With r²SCAN, we obtain for Ca2Pt2In in C2/c a calculated density of 8.58 g/cm3, a decomposition energy (negative if stable) of -34 meV atom⁻¹, a cohesive energy of 4.57 eV atom⁻¹ and an electronic density of states at the Fermi level N(E$_F$) of 0.32 per eV per atom. With r²SCAN, we obtain for Ba2LaInN in Cmcm a calculated density of 5.35 g/cm3, a decomposition energy (negative if stable) of 107 meV atom⁻¹, a cohesive energy of 3.80 eV atom⁻¹ and an electronic density of states at the Fermi level N(E$_F$) of 0.96 per eV per atom. Calculations on niobium palladium silicide (NbPdSi) in Pnma with r²SCAN yield a calculated density of 8.36 g/cm3, a decomposition energy (negative if stable) of -19 meV atom⁻¹, a cohesive energy of 5.78 eV atom⁻¹ and an electronic density of states at the Fermi level N(E$_F$) of 0.55 per eV per atom. Calculations on lithium barium titanium oxide (Li$_2$BaTiO$_4$) in I$\bar{4}$2m with r²SCAN yield a calculated density of 4.11 g/cm3, a decomposition energy (negative if stable) of 29 meV atom⁻¹ and a cohesive energy of 5.52 eV atom⁻¹. With r2SCAN+rVV10, we obtain for Zr2N2ICl in R-3m a calculated density of 5.39 g/cm3, a decomposition energy (negative if stable) of 14 meV atom⁻¹ and a cohesive energy of 5.97 eV atom⁻¹. With PBEsol, we obtain for Y3ZnC in Cmcm a calculated density of 5.24 g/cm3 and an electronic density of states at the Fermi level N(E$_F$) of 1.22 per eV per atom. Calculations on half-Heusler PdTiSb with r²SCAN yield a calculated density of 7.60 g/cm3, a decomposition energy (negative if stable) of 82 meV atom⁻¹, a cohesive energy of 4.34 eV atom⁻¹ and an electronic density of states at the Fermi level N(E$_F$) of 0.74 per eV per atom. With r²SCAN, we obtain for Sc$_2$B$_2$O$_5$F$_2$ in I$\bar{4}$2m a calculated density of 2.98 g/cm3, a decomposition energy (negative if stable) of 103 meV atom⁻¹ and a cohesive energy of 6.62 eV atom⁻¹. With r2SCAN+rVV10, we obtain for cadmium indium aluminum telluride (CdInAlTe$_4$) in I$\bar{4}$ a calculated density of 5.41 g/cm3, a decomposition energy (negative if stable) of 8 meV atom⁻¹ and a cohesive energy of 3.04 eV atom⁻¹. With r2SCAN+rVV10, we obtain for Cs2NiSb2 in Cmcm a calculated density of 5.23 g/cm3, a decomposition energy (negative if stable) of 66 meV atom⁻¹, a cohesive energy of 2.84 eV atom⁻¹ and an electronic density of states at the Fermi level N(E$_F$) of 0.40 per eV per atom. With r²SCAN, we obtain for platinum tin antimonide (Pt$_2$SnSb) in P$\bar{6}$m2 a calculated density of 12.74 g/cm3, a decomposition energy (negative if stable) of -1 meV atom⁻¹, a cohesive energy of 4.82 eV atom⁻¹ and an electronic density of states at the Fermi level N(E$_F$) of 0.36 per eV per atom. Calculations on digold trioxide in Fdd2 with r2SCAN+rVV10 yield a calculated density of 11.32 g/cm3, a decomposition energy (negative if stable) of -63 meV atom⁻¹ and a cohesive energy of 3.41 eV atom⁻¹. Experiment gives it a density of 10.61 g/cm³.